Calculated properties

| formula | symmetry | functional | bulk elastic modulus [GPa] |
|---|---|---|---|
| Cu7In | No. 225 | PET-OMat-S (machine-learned potential) | 122 |
| RuPd3 | No. 221 | r²SCAN | 222 |
| Ca8Rh | No. 225 | HSE | 18 |
| LiHF2 | R-3m | N12 | 55 |